- gaseous AlH3(NH3), name: amminetrihydridoaluminium: binary-encounter-Bethe (BEB) theory on Hartree-Fock orbitals with an ωB97M-V threshold (remark: this method missed its lab check) maximum total electron ionization cross section σ_max 7.76 Å²
- iridium (space group Fm-3m), Be impurity: PBEsol on r2SCAN geometries (remark: the same calculation in r2SCAN missed its lab check on differences between solutes) activation energy for vacancy-mediated diffusion at equilibrium, referenced to the most stable site 3.86 eV
- Hf(HF)NF2* on Hf/N-terminated HfN(100): rev-vdW-DF2 Hf–N bond length in the adsorbate 1.87 Å
- Ga interstitial in a-La2Si2O7, q = +2, ensemble mean over amorphous models, lowest-energy site in each: r2SCAN (remark: this method missed its lab check; a learned potential made the glass) distance from Ga to its nearest neighbor 1.83 Å